trigonal BaSrCu2P2 (P-3m1) by DFT-r2SCAN => formation energy from the elements -0.9 eV/atom
hexagonal Y4CuC2S (P-6m2) by DFT-r2SCAN => formation energy from the elements -0.9 eV/atom
orthorhombic MgTi5Co6 (Immm) by DFT-r2SCAN => formation energy from the elements -0.3 eV/atom
Sc3CuSe (C2/m) by DFT-r2SCAN => formation energy from the elements -0.8 eV/atom